Calculated properties

With PBE+D3(BJ), we obtain for a neutral Mo(i) center in MoReS8W2 in Pmm2 (24-site supercell, all Δμ = 0 relative to the elemental phases) an E_f of 1.8 eV.
With PBE, we obtain for the (11-20) surface plane of ordered Cd0.2Zn0.8Se in R3m (thickness t = 8.2 Å) an ionisation energy of 5.7 eV.
Calculations on the (010) surface plane of Cu2MgO4Ti in C2/m (thickness t = 6.1 Å) with PBE yield an ionisation energy of 4.8 eV.
Calculations on WCrO6 in P4cc with SevenNet-l3i5 (machine-learned potential) yield a frequency of the highest optical mode at Γ in the computed cell of 1153 cm^-1.
With PBEsol, we obtain for BaPCl in Cc a separation of the closest pair of atoms of 2.255 Å.
With LDA, we obtain for the (101) surface plane of CoNiSi4 in P4/mmm (thickness t = 6.2 Å) a work function φ of 5.1 eV.
With PBEsol, we obtain for YScInN3 in C2/m a polycrystalline shear modulus in the Voigt-Reuss-Hill approximation of 109.0 GPa, a modulus of elasticity (Hill average) of 272.2 GPa, a ν (Hill average) of 0.248, an isotropic aggregate VP of 7.178 km s⁻¹ and a transverse elastic wave velocity in the polycrystal of 4.154 km s⁻¹.
Calculations on the (100) surface plane of CdS3Zn2 in I-4m2 (thickness t = 3.9 Å) with LDA yield an ionisation energy of 6.0 eV.
Calculations on a neutral C-on-N antisite in Ta6CN2 in P-31m (27-atom cell) with PBE yield a mean outward NN displacement Δr around the defect of 0.001 Å and a maximum atomic displacement in the host lattice of 0.018 Å.
Calculations on a neutral Mo(i) center in ordered W0.5Mo0.5O2 in P-6m2 (24 atoms/cell) with LDA (remark: doubtful) yield a total spin magnetic moment of the cell of 0.001 Bohr magnetons.
With r2SCAN, we obtain for the (11-20) surface plane of Li2Pt in P6/mmm (thickness t = 12.5 Å) a density of states N(E) averaged over approximately EF ± 0.2 eV of 0.236 states/eV per atom.
With PET-MAD-S 1.6 (machine-learned potential), we obtain for a neutral Va(Cu) center (8-fold site) in CaCu5-type Cu5Y (36-atom cell, Cu-rich growth conditions) an E_f of 1.3 eV.